DFT results

Calculations on Hf4Mn3Rh [P2/m] with r2SCAN meta-GGA yield a bulk modulus B_0 of 108 GPa.

Calculations on TiBr3 [P-1] with r²SCAN+U+rVV10 yield a bulk modulus B_0 of 17 GPa.

Calculations on Zr4V3Mn5 [Amm2] with r2SCAN meta-GGA yield a bulk modulus B_0 of 76 GPa.

Calculations on V5W4Ru [P4/mmm] with r2SCAN meta-GGA yield a bulk modulus B_0 of 264 GPa.

With r2SCAN meta-GGA, we obtain for CrMnPd6 [P4/mmm] a bulk modulus B_0 of 164 GPa.

Calculations on H2S [Pbcm] with r²SCAN+rVV10 yield a bulk modulus B_0 of 8 GPa.

Calculations on Sr2Pd4GeSi3 [P-4m2] with r2SCAN meta-GGA yield a bulk modulus B_0 of 101 GPa.

With r2SCAN meta-GGA, we obtain for MgPdAgGa [F-43m] a bulk modulus B_0 of 110 GPa.

Calculations on YNi2Ir3 [P6/mmm] with r2SCAN meta-GGA yield a bulk modulus B_0 of 228 GPa.

Calculations on high-temperature La2WO6 with r2SCAN meta-GGA yield a bulk modulus B_0 of 129 GPa.

Calculations on FeAsSe [P2_1] with r2SCAN meta-GGA yield a bulk modulus B_0 of 134 GPa.

Calculations on Sr2P2Se6 [P2_1/c] with r²SCAN+rVV10 yield a bulk modulus B_0 of 33 GPa.

Calculations on CaAuZn2Ga [Imm2] with r2SCAN meta-GGA yield a bulk modulus B_0 of 73 GPa.

With r2SCAN meta-GGA, we obtain for Sc6CSe5 [C2/m] a bulk modulus B_0 of 88 GPa.

With r2SCAN meta-GGA, we obtain for La2CuInS5 [Cmc2_1] a bulk modulus B_0 of 84 GPa.

Calculations on Ba2SrCr2O8 [P1] with r²SCAN+U yield a bulk modulus B_0 of 80 GPa.

With r2SCAN meta-GGA, we obtain for Ni9In2Sb [P4/mmm] a bulk modulus B_0 of 178 GPa.

Calculations on ordered Hf0.5Ti0.5Rh3 [P4/mmm] with r2SCAN meta-GGA yield a bulk modulus B_0 of 246 GPa.

Calculations on ordered KTe0.5S1.5 [P2_1/c] with r²SCAN+rVV10 yield a bulk modulus B_0 of 15 GPa.

Calculations on Cu3Si [Cmmm] with r2SCAN meta-GGA yield a bulk modulus B_0 of 159 GPa.

With r2SCAN meta-GGA, we obtain for Rb2CoAgH6 [P-3m1] a bulk modulus B_0 of 24 GPa.

With r2SCAN meta-GGA, we obtain for Ag4AlSn [P4/mmm] a bulk modulus B_0 of 89 GPa.

Calculations on NaV(HPO4)2 [C2/c] with r²SCAN+U yield a bulk modulus B_0 of 66 GPa.

With r²SCAN+rVV10, we obtain for La6AsSe2S3 [C2/m] a bulk modulus B_0 of 80 GPa.

Calculations on ZrPd2Pt8 [C2/m] with r2SCAN meta-GGA yield a bulk modulus B_0 of 236 GPa.

With r2SCAN meta-GGA, we obtain for TaNb6Pt [Amm2] a bulk modulus B_0 of 199 GPa.

Calculations on C16H30CrO4P2 [P-1] with r²SCAN+rVV10 yield a bulk modulus B_0 of 11 GPa.

With r2SCAN meta-GGA, we obtain for Li2IrGa [F-43m] a bulk modulus B_0 of 106 GPa.

Calculations on CuGa2O4 [I4_1/amd] with r2SCAN meta-GGA yield a bulk modulus B_0 of 186 GPa.

Calculations on Pd3Ge [Immm] with r2SCAN meta-GGA yield a bulk modulus B_0 of 161 GPa.

Calculations on Cu2MnTiS4 [I-42m] with r2SCAN meta-GGA yield a bulk modulus B_0 of 78 GPa.

Calculations on Mg2Ni3Al [R-3m] with r2SCAN meta-GGA yield a bulk modulus B_0 of 123 GPa.